Calculated properties

## Ru (0001), bare, reaction Hf(NMe2)4 → Hf(NMe2)3* + NMe2* (Hf(NMe2)4 = tetrakis(dimethylamido)hafnium) at a full inhibitor layer of octylphosphonic acid (bound by OctPO3H2 → PC8H18O3* + ½ H2; 5.7 per nm²), surface cell area 1.57 nm², p = 10 Pa
transition-state theory on r2SCAN+rVV10 results
remark: not checked against measurements; a structure isn't fully relaxed; a surface atom is drawn up, over an unknown barrier; from a constrained structure, not a true saddle; with estimated vibrations
activation energy for reaction out of the adsorbed state from the Arrhenius equation at 250 °C: 7.20 eV
base-10 logarithm of the Arrhenius A factor for reaction from the adsorbed precursor state in s⁻¹ at 250 °C: 8.6
log10 of the first-order rate constant for reaction of the adsorbed species, in s⁻¹, at 250 °C: -60.8
lg of the reactive collision probability at the surface at 250 °C: -75.5

## amorphous HfO2 with 6.7 OH per nm², reaction C2F3O2* + H2O → CF3COOH + OH* at a full inhibitor layer of CF3COOH (bound by CF3COOH + OH* → C2O2F3* + H2O; 4.2 per nm²), 1.19 nm² cell, gas at 10 Pa
transition-state theory on r2SCAN+rVV10 results
remark: this method missed its lab check on layers' densities and losses; a higher saddle may lie on the way; one patch of a glass that a learned potential made
activation energy for reaction out of the adsorbed state from the Arrhenius equation at 250 °C: 1.56 eV
base-10 logarithm of the Arrhenius A factor for reaction from the adsorbed precursor state in s⁻¹ at 250 °C: 12.6
log10 of the first-order rate constant for reaction of the adsorbed species, in s⁻¹, at 250 °C: -2.4
log10 of the reverse rate constant in s⁻¹ at 250 °C: 11.6
lg of the reactive collision probability at the surface at 250 °C: -9.4

## clean TiN (100) facet, trihydrido(trimethylamine)aluminium adsorbed on a full inhibitor layer of butanethiol (bound by BuSH → C4H9S* + ½ H2; 5.6 per nm²), less one molecule per cell,, surface cell area 1.78 nm²
transition-state theory on optB88-vdW//r2SCAN+rVV10 results
remark: not checked against measurements; its electronic state is in doubt; the adsorbed precursor has a lower state, perhaps behind a barrier; the reference layer relaxed to a lower form; with estimated vibrations
log10 of the molecular desorption rate constant in s⁻¹ at 150 °C: 11.6
log10 of the molecular desorption rate constant in s⁻¹ at 250 °C: 12.6

## methylated amorphous SiO2 (a model of SiOCH), with 2.8 Si-CH3 and 1.4 OH per nm², carrying the product of O-H* + Mo(MeCp)(CO)2(NO) → O-Mo(CO)2(NO)* + MeCpH, reaction Mo(CO)2(NO)* + H2 → Mo(CO)(NO)(H2)* + CO, surface cell area 1.45 nm²
rev-vdW-DF2//r2SCAN+rVV10 results
remark: not checked against measurements; a lower path may exist; one patch of a glass that a learned potential made; the slab may have a lower form
activation barrier from the adsorbed state: 1.91 eV
E_TS relative to the separated reactants: 1.89 eV